Computed values

[GGA-PBEsol] monoclinic MnPdTe2Se2 [No. 10]: E_f = -0.3 eV per atom
[GGA-PBE] h-WO3 [No. 191]: VRH shear modulus G = 115.8 GPa, E_VRH = 285.6 GPa, C11 = 378.4 GPa, C12 = 86.22 GPa, C13 = 30.00 GPa
[DFT-LDA] monoclinic ZnN4H8Br2 [No. 12], +2% biaxial strain in (001), no Poisson relaxation: average electron effective mass = 0.58 m_e
[GGA-PBEsol] rhombohedral ordered Si0.5Sn0.5 [No. 166]: atomic volume = 27 Å³ per atom